{"formula": "Au2CuSn", "sg": "P4mm", "xc": "DFT (PBE)", "remark": "doubtful: it includes the strain energy of another functional's geometry", "energy of formation [eV per atom]": 0.03}